SrGeOSe2 (P2_12_12_1) by r2SCAN -> single-crystal elastic constant C11 36.8 GPa, single-crystal elastic constant C12 12.7 GPa, single-crystal elastic constant C13 14.4 GPa, single-crystal elastic constant C22 63.4 GPa, single-crystal elastic constant C23 17.8 GPa, single-crystal elastic constant C33 41.4 GPa